[DFT-PBEsol] ordered Sn0.25Si0.75 (space group Cm) (remark: without LO-TO splitting): top zone-centre optical mode = 484 cm⁻¹
[vdW-DF3-opt2] AuRb2Br (space group Fm-3m) (remark: without LO-TO splitting): top zone-centre optical mode = 81 cm⁻¹
[DFT (r2SCAN)] CaNi2P2 (space group I4/mmm) (remark: without LO-TO splitting): top zone-centre optical mode = 356 cm⁻¹
[MACE-MPA-0 (machine-learned potential)] TiSiO4 (space group I-4) (remark: without LO-TO splitting): top zone-centre optical mode = 964 cm⁻¹
[DFT (LDA)] WHfNa2O6 (space group R-3): V/N = 11.6 Å³/atom
[DFT (r2SCAN)] In2B3N5 (space group I-4m2): me* = 0.23 mₑ
[PBEsol+DMFT] RuCaAs (space group P-6m2): largest screened d-shell local moment in the paramagnetic phase = 0.172 μ_B, max. d-shell μ_inst = 1.444 μ_B, quasiparticle mass enhancement = 1.176
[DFT (r2SCAN)] Hf2ScMn3Ge3 (space group Amm2): average distance between Hf and its 15 nearest neighbours = 3.098 Å